r2SCAN ΔSCF on r2SCAN+rVV10 geometries run on clean α-Al₂O₃(0001), surface Al atom (bonded to 3 O, and to C of the adsorbate; 0.4 Å above the adsorbate-free surface's top heavy atom) beside reacted GaEt3 (split into C4H10Ga (on Al and O) and C2H5 (on Al)), adsorbed at a surface density of 0.73 × 10¹⁴ per cm² (remark: its lab check passed, but had no case like this; its calibration, in a metal, may not carry over; other products may be lower) finished: EB(Al 2p3/2) (adsorbate-free surface E_vac = 0, calibrated to one experimental line) = 78.61 eV
PBEsol ΔSCF on r2SCAN+rVV10 geometries run on pristine RuAl(110), surface Al atom (bonded to 6 Ru and 2 Al, and to F of the adsorbate; 0.2 Å above the adsorbate-free surface's top heavy atom; one of 2 alike) beside intact adsorbed TiF4, adsorbed at a surface density of 1.00 × 10¹⁴ per cm² (remark: its lab check passed, but had no case like this; its calibration, in a metal, may not carry over) finished: BE(Al 2p3/2) relative to the Fermi edge with single-line experimental calibration = 72.38 eV
PBEsol ΔSCF on r2SCAN+rVV10 geometries run on bare NiAl(110), surface Al atom (bonded to 6 Ni and 3 Al, and to 2 O of the adsorbate; 0.1 Å above the adsorbate-free surface's top heavy atom) beside reacted H2O2 (split into 2 × OH (on Al and Ni)), coverage 1.08 per nm² (remark: its lab check passed, but had no case like this; its calibration, in a metal, may not carry over; other products may be lower) finished: BE(Al 2p3/2) relative to the Fermi edge with single-line experimental calibration = 73.56 eV